DFT results

compound & method & remark & Hirshfeld charge on the Re in the product [e] & Hirshfeld charge on the Si in the product [e] \\
\hline
gas-phase insertion reaction of SiH₂ with ReCl₅ giving Re(SiH₂Cl)Cl₄ & ωB97X-D3(BJ) & the bond is only partly broken in the product & 0.30 & 0.29 \\